DFT results

K2Mg5Sn3 intermetallic (space group I4/mmm, tetragonal), r2SCAN-relaxed structure
functional: r2SCAN + spin-orbit coupling
average carrier speed at the Fermi level: 2.61 ×10⁵ m/s

monoclinic (P21/c) ZrO2 with B on 6.25% of the cation sites and compensating vacancies on 1.56% of the O sites, stress-free, one quasi-random Zr30B2O63 cell
functional: r2SCAN
remark: not checked against measurements
short lattice constant of the pseudocubic cell: 5.156 Å
pseudocubic lattice parameter b_pc, with a_pc ≤ b_pc ≤ c_pc: 5.186 Å
maximum pseudocubic lattice parameter: 5.353 Å

ferroelectric LiNbO3 (space group R3c), Ti on Li's site
functional: r2SCAN with HSE06 band edges
remark: less sure for a partly filled d or f shell; the host's gap is unsure; this method missed its lab check
charge-state transition level (3+/2+) referenced to the VBM: 3.88 eV
charge-state transition level (3+/2+) under the CBM: 1.15 eV
charge-state transition level (2+/+) referenced to the VBM: 4.33 eV
charge-state transition level (2+/+) under the CBM: 0.70 eV

amorphous SiO2 with 4.1 OH per nm², reaction O-H* + TiCl4 → O-TiCl3* + HCl at a full inhibitor layer of acetic acid (bound by AcOH + OH* → C2H3O2* + H2O; 3.4 per nm²), less one molecule per cell,, 1.45 nm² cell
functional: rev-vdW-DF2//r2SCAN+rVV10
remark: not checked against measurements; one patch of a glass that a learned potential made; the slab has a lower form
transition-state level, with the zero of energy at the separated reactants: 0.24 eV
surface reaction barrier starting from the adsorbed state: 0.91 eV
ΔE_rxn (separated reactants → adsorbed products): -0.38 eV
reaction energy including product desorption, relative to the separated reactants: -0.03 eV

amorphous In-Ga-Zn oxide (In:Ga:Zn = 4:2:3), In atom (bonded to 5 O at 2.01 to 2.33 Å), defect-free, quenched sample 1
functional: HSE06 on r2SCAN geometries
remark: such values missed their lab check, which had only other elements; a learned potential made the glass; the sign means little, as η is near 1
¹¹⁵In C_Q: -287 MHz

InGaZnO4 (amorphous), O atom (bonded to 1 In, 1 Ga and 2 Zn; 2.80 Å from the defect) at an O vacancy holding two H (charge +2; as one H on metal and a hydroxyl; the missing O was bonded to 3 In and 1 Zn; nearest metals In at 2.0 Å, In at 2.3 Å, In at 2.4 Å, Zn at 2.4 Å and Zn at 3.0 Å)
functional: r2SCAN
remark: not checked against measurements; a learned potential made the glass; without the cell's charged background, about 0.2 eV higher per unit of positive charge; with the core hole its sign may differ
initial-state ΔBE(O 1s) vs. the O mean in the defect-free film: -0.08 eV
initial-state contribution to the O 1s binding energy shift, referenced to the same atom with no defect present: 0.14 eV

gaseous Zn(NHMe)2⁺, doublet, cation of: bis(methylamido)zinc
functional: ωB97X-D3(BJ)
min. Zn-N distance (centre to ligand): 1.769 Å
longest Zn(center)–N(ligand) distance: 1.872 Å
nitrogen–zinc–nitrogen angle: 179 deg

Ru(CH2C(CH)CH2)(CO)3(ads) → Ru(CO)3(ads) + CH2C(CH)CH2(ads) on Ru(0001)
functional: harmonic transition-state theory on optB88-vdW//rev-vdW-DF2
remark: the same calculation in rev-vdW-DF2 missed its lab check on barriers; a ligand is bound by another atom than usual; only an estimate, as no saddle converged
log10 of the rate constant of the forward reaction in s⁻¹ at 200 °C: 8.9
log10 of the rate constant of the forward reaction in s⁻¹ at 300 °C: 9.8
log10 of the rate constant of the forward reaction in s⁻¹ at 400 °C: 10.4

vacancy-compensated Sc-doped Pca2₁ ZrO2, Sc on 6.25% of cation sites and vacancies on 1.56% of O sites, uniform cation-plane-crossing switching path through Pbcm (oxygen crosses), (001) film, ε_biax = +1%, one quasirandom Zr30Sc2O63 cell
functional: r2SCAN+rVV10
remark: not checked against measurements
ΔE_sw (switching barrier): 136.7 meV per formula unit
energy difference between the reversed and initial states at fixed dopant positions: 1.6 meV per formula unit
½ΔP on switching, c-axis component: 67.5 μC cm⁻²

HfZrO4 (space group Pc), vacancy of O, polar orthorhombic phase, Hf and Zr in alternate (001) planes, charge -1, spin 1/2, on the O site with 2 Hf and 2 Zr at a mean 2.19 Å, about C1 symmetry, nucleus: Hf with 7 O at 2.04 to 2.23 Å, 3.93 Å from the atom with the most spin
functional: HSE06
Voronoi atomic spin population ρ: 0.004 electrons
atomic d spin population ρ_d (PAW sphere): 0.004 electrons

α-Al2O3 (space group R-3c), interstitial W, charge +1, spin 1/2, about Ci symmetry, nucleus: Al with 6 O at 1.83 to 1.98 Å, 3.68 Å from the atom with the most spin, mean of 2 alike
functional: PBEsol on HSE06 geometries
Voronoi atomic spin population ρ: 0.003 electrons

oxygen vacancy near the a-SiO2/a-InGaZnO4 interface (model 2), 1.2 Å from interface 1 in a-InGaZnO4, coordinated by 1 In and 2 Zn
functional: TASK
remark: one site in one model; one charge is only metastable; the glass itself may hold the carrier; the defect moves or rebonds away from this site; a nearby site is lower; not converged with the cell's size; a lower structure may be missing; the same calculation in HSE06 missed its lab check
E(+2/+1) − E_V, with E_V of amorphous InGaZnO4: 3.09 eV

layered hexagonal (held flat) GaN with B on 4.17% of the cation sites, clamped to the wurtzite phase's (0001) plane at +3% biaxial strain, one quasi-random Ga46B2N48 cell
functional: PBEsol
remark: not checked against measurements
relative energy with respect to the wurtzite film: 402.8 meV per formula unit

hydroxylated ZrO2(-111) in the monoclinic phase, with 4.5 bridging OH/nm², reaction Si(nPr)(OMe)3 → Si(nPr)(OMe)2* + OMe* (Si(nPr)(OMe)3 = trimethoxy(propyl)silane), lateral cell area: 1.33 nm²
functional: r2SCAN+rVV10
remark: this method missed its lab check on barriers
transition-state level, with the zero of energy at the separated reactants: -1.63 eV

electron-impact ion-pair formation from gas-phase MnH(CO)3 producing MnH(CO)2⁻ and CO⁺
functional: PBE0-D3(BJ)//ωB97X-D3(BJ)
remark: not checked against measurements; a ground state's spin is unsure
thermodynamic threshold (T = 0 K): 13.61 eV

amorphous mixed oxide of indium, gallium and zinc in the atomic proportions 2:2:1, O atom (bonded to 1 In, 1 Ga and 1 Zn at 1.82 to 2.13 Å), sample 1, generated by quenching, no defect introduced
functional: r2SCAN with semicore states
remark: such values missed their lab check; a learned potential made the glass
¹⁷O NMR quadrupolar coupling parameter C_Q: 5.09 MHz

hydrogen-passivated Si(100)-2×1 surface with a single H on every dimer atom, surface Si atom (bonded to H and 2 Si, and to C of the adsorbate; 0.1 Å above the adsorbate-free surface's top heavy atom) beside reacted EtCOOH (inserted into a surface Si-Si bond), at a coverage of 0.85/nm²
functional: r2SCAN ΔSCF on r2SCAN+rVV10 geometries
remark: other products may be lower
Si 2p3/2 core ionization energy (relative to the vacuum level of the surface with no adsorbate, calibrated using one experimental peak): 104.30 eV
silicon 2p3/2 core-electron binding energy shift (ΔCEBE) from the same level in the substrate: 0.45 eV
initial-state contribution to the Si 2p3/2 core-level shift relative to the substrate peak: -0.01 eV
relaxation contribution to the Si 2p3/2 chemical shift with respect to the substrate peak: 0.46 eV

Si2Cl6 bound to hydroxylated bixbyite-phase Y2O3(111), areal density of bridging OH 3.1/nm², coverage 0.52 per nm², reacted: split into Si2Cl5 (on O and Y) and Cl (on Y), 1 Si-Cl bond opened
functional: rev-vdW-DF2//r2SCAN+rVV10
remark: not checked against measurements; other products may be lower
reactive adsorption energy from the gas (negative if exothermic): -4.60 eV

wurtzite-type AlN with indium substituted on 4.17% and gadolinium on 4.17% of the cation sites, zero pressure, one Al44In2Gd2N48 SQS
functional: PBEsol
static dielectric tensor component ε_11 = ε_22 at constant strain (3 ∥ c): 8.84
static dielectric constant along c at fixed strain: 10.50

beta-trisilicon tetranitride, Cd incorporated on the Si sublattice (Cd_Si), N↑ − N↓ equivalent to 1 μB at q = -1 and 0 μB at q = -2
functional: r2SCAN
remark: from an extrapolated curve; such barriers missed their lab check, and real ones can be far lower
classical thermal barrier for hole capture from the 1D configuration-coordinate model, starting charge state -2: 0.17 eV
Marcus hole-capture barrier, q = -2: 0.05 eV

gas-phase dissociative ionization e⁻ + BMe3(AsH3) → BMe2(AsH3)⁺ + CH3 + 2 e⁻
functional: B2GP-PLYP-D3(BJ)//ωB97X-D3(BJ)
remark: not checked against measurements
thermodynamic threshold (T = 0 K): 9.20 eV

bare (100)-oriented Ge surface reconstructed into a p(2×2) pattern of tilted dimers, reaction SiH3Me → SiH2Me* + H* (SiH3Me = methylsilane), 1.28 nm² periodic slab, gas held at 10 Pa
functional: transition-state theory on HSE06-D3(BJ)//r2SCAN+rVV10
remark: r2SCAN+rVV10 missed its lab check on sticking probabilities; a lower path may exist; the product can fall back, so it assumes a further step that takes 1 s
base-10 logarithm of the per-site net rate in s⁻¹ at 150 °C, assuming no competing reactions: -0.1
base-10 logarithm of the per-site net rate in s⁻¹ at 250 °C, assuming no competing reactions: 0.2
base-10 logarithm of the per-site net rate in s⁻¹ at 350 °C, assuming no competing reactions: 0.3
base-10 logarithm of the per-site net rate in s⁻¹ at 450 °C, assuming no competing reactions: -0.1

free-standing (100) slab of antipolar orthorhombic (Pbca) HfO2 with 6 cation layers, planes indexed in a 10.0 × 5.2 × 5.0 Å lattice, strained by +3% along both in-plane axes, bare surfaces
functional: one-shot HSE06 on r2SCAN+rVV10 orbitals and geometries
remark: this method missed its lab check; it may have no barrier to the lower form; only metastable; the k-mesh can miss a band edge
ionization energy (IE) from the bulk VBM to the mean vacuum level of the two faces: 8.79 eV

barium-doped HfO2, antipolar orthorhombic phase (Pbca), 3.12% of cation sites doped, 1.56% of oxygen sites vacant as compensation, film constrained in plane to the (001) net of the polar phase, biaxially strained by 0%, own lowest-energy orientation, alloy modeled by one Hf31BaO63 SQS
functional: r2SCAN+rVV10
V per cation: 33.41 Å³
σ_∥ (mean in-plane stress, tensile positive): 1.4 GPa

4H-SiC (space group P63mc), interstitial C next to interstitial F, 4H polytype, charge -2, spin 1/2, about Cs symmetry, nucleus: Si with 4 C at 1.84 to 1.89 Å, 4.39 Å from the atom with the most spin, mean of 2 alike
functional: r2SCAN on HSE06 geometries
Voronoi atomic spin population ρ: 0.016 electrons

gaseous PH2F⁺, doublet, cation of: fluorophosphine
functional: ωB97X-D3(BJ)
zero point energy (ZPE): 0.542 eV

gallium(III) arsenide (space group F-43m, cubic), Al_Ga at the ESF on the (111) plane, q = 0
functional: r2SCAN (VASP)
QTAIM charge of Al in the site adjacent to the fault plane: 2.0 e
distance from Al on the site closest to the fault plane to its nearest As neighbor: 2.454 Å
off-center displacement of Al at the site closest to the fault plane: 0.01 Å
aluminum Bader net charge away from the fault (bulk-like site): 2.0 e
shortest nearest-neighbour distance d(Al–As) at a site remote from the fault: 2.453 Å
off-site shift Δr(Al) at a site remote from the fault: 0.00 Å

amorphous indium gallium oxide with an atomic In:Ga ratio of 2:1, In atom (bonded to 5 O; 3.91 Å from the defect) at an O vacancy holding one H (charge +1; as H on metal; the missing O was bonded to 1 In and 2 Ga; nearest metals Ga at 2.1 Å, Ga at 2.5 Å, In at 3.1 Å, Ga at 3.2 Å and Ga at 3.6 Å)
functional: r2SCAN
remark: not checked against measurements; a learned potential made the glass; without the cell's charged background, about 0.2 eV higher per unit of positive charge; with the core hole its sign may differ
initial-state ΔBE(In 1s) vs. the In mean in the defect-free film: 0.12 eV
initial-state contribution to the In 1s binding energy shift, referenced to the same atom with no defect present: 0.01 eV

ordered GeSe0.75S0.25 (space group P-1, triclinic), B in an interstitial position (B_i), atomically ordered alloy
functional: HSE06
shortest B–S separation, defect charge +3: 1.89 Å
shortest B–S separation, defect charge +1: 1.90 Å
shortest B–S separation, defect charge -2: 1.81 Å
shortest B–S separation, defect charge -3: 1.84 Å

perovskite-type SrZrO3 in which barium replaces 4 of the strontium atoms in 8 formula units, single quasirandom supercell optimized at zero stress, Pmm2, pseudocubic axes ordered a ≤ b ≤ c
functional: PBEsol on r2SCAN+rVV10 geometries
remark: not checked against measurements
average Born effective charge of Sr along the a axis: 2.48 e
avg. Sr Born effective charge (BEC, bb component): 2.54 e
mean Born effective charge Z*_cc of Sr: 2.69 e
average Born effective charge of Ba along the a axis: 2.69 e
avg. Ba Born effective charge (BEC, bb component): 2.66 e
mean Born effective charge Z*_cc of Ba: 2.73 e

W-terminated WC-type WC(0001) / hcp Ru(0001) junction, layers listed bottom to top, 13:16 commensurate supercell, up to 1.5% strain, close-packed directions misaligned by 14° between successive crystals
functional: r2SCAN
remark: an idealized interface
interlayer spacing (between the lower WC and the upper Ru): 2.27 Å
d_min(C–Ru) across the lower WC/upper Ru interface: 3.59 Å
d_min(W–Ru) across the lower WC/upper Ru interface: 2.49 Å

strontium copper antimonide (SrCu2Sb2) (space group P4/nmm, tetragonal), r2SCAN-relaxed structure
functional: r2SCAN + spin-orbit coupling + Boltzmann transport with a constant mean free path
remark: the same calculation in r2SCAN missed its lab check; so anisotropic that a polycrystal's value can lie far from the mean
apparent carrier conc. n_Hall at 295 K (from magnitude of avg. R_H): 1.06 ×10²² cm⁻³
μ_H(295 K) per nm of mean free path: 2.92 cm² V⁻¹ s⁻¹